Computed values

Hg₄BrCl₅I₂ (Fmm2)
functional: PET-OMAD-S+D3(BJ) (machine-learned potential)
remark: doubtful: it relaxed to a cell whose proportions differ from the given one's by over 8%
highest Gamma-point phonon wavenumber of the calculated cell: 263.4 1/cm
energy relative to the composition-weighted average of Hg₂Br₃I and Hg₂Cl₃I in their Pmm2 forms: 4.238 meV atom⁻¹